Crystal & System & Functional & Remark & Log10 of the zero-point-corrected reverse rate per second (at 125 °C) & Log10 of the zero-point-corrected reverse rate per second (at 400 °C) \\
\hline
a Si dangling bond (backed by one Ge, one O and one Si) near the interface of SiO2 on Si0.5Ge0.5(001) strained to Si & 0.7 Å into the Si0.5Ge0.5 from interface 2, total charge 0, reaction: Si-H + HF → Si-F + H2 & r2SCAN + transition-state theory with a kT/h prefactor & one path at one site in one model; the products have a lower arrangement; not checked against measurements & -7.7 & 0.9 \\